When the reaction O-H* + VOCl3 → O-VOCl2* + HCl (first ligand exchange) on hydroxylated (101) surface of α-cristobalite SiO2, 4.9 OH nm⁻², all single silanols (cell cross-section 1.63 nm² parallel to the surface) is calculated with ωB97M-V//r²SCAN+rVV10 (remark: r2SCAN+rVV10 missed its lab check on barriers), the activation barrier relative to the adsorbed state is 0.62 eV, the energy of the transition state above the separated reactants is 0.13 eV, the reverse activation energy from the adsorbed products is 0.65 eV and the E_a,overall incl. desorption (largest energy increase from any state to a later one) is 0.62 eV.